First-principles data

formula  symmetry  system  method  remark  result  lab value
Pt3W  #59  neutral V_W defect, 32-atom cell, W-rich  r2SCAN  -  formation energy 1.75 eV  -
InGa4AlP6  Pmm2  -  DD-r2SCANH  -  calculated widest gap near the Fermi level 2.331 eV; calculated gap between filled and empty levels 2.331 eV  -
Au4In4Te3Se5  P1  -  HSE06  -  formation energy -0.43 eV per atom  -
Cu2Ac2O5  #12  (110) face, 7.8 Å film  r2SCAN  -  calculated band gap 0.89 eV  -
alpha-cristobalite GeO2  P41212  Ga substituting for Ge, 1 in 8  PBEsol  -  substitution energy 2.22 eV  -
NbYSi  #139  (100) face, 5.9 Å film  PBEsol  -  calculated band gap 0.00 eV  -
Sn5AuSb4  #139  (100) face, 8.5 Å film  optB88-vdW  doubtful: it includes the strain energy of another functional's geometry  surface energy 0.31 J/m²  -
ordered Zr0.5Ti0.5PdCuAl  #115  -  r2SCAN  -  lattice constant a 4.382 Å; lattice constant c 6.268 Å; density 7.353 g/cm³; mean distance to the nearest neighbour 2.661 Å; mean distance from Zr to its 14 nearest neighbours 2.908 Å  -
HfMoN  P4/nmm  -  PBEsol  -  elastic constant C33 492.7 GPa; elastic constant C44 122.8 GPa; Poisson's ratio (Hill average) 0.264; longitudinal speed of sound in a polycrystal 6.210 km/s; transverse speed of sound in a polycrystal 3.518 km/s; elastic Debye temperature 496.5 K  -
Co3Si  #63  (001) face, 7.3 Å film  HSE06  -  calculated band gap 0.00 eV  bulk Co3Si (phase not stated): band gap = 0 eV (metallic, no gap)
CuAg6  #139  neutral V_Ag defect (site 2 of 3), 35-atom cell  SOGGA11  -  density of states within about 0.4 eV of the Fermi level 0.275 states/eV per atom  -
SnCdCu2SeTe3  #8  Co_Cu defect, 1 in 8  r2SCAN+rVV10  -  net spin moment of the cell 2.054 μB; largest spin moment on one atom 1.906 μB  -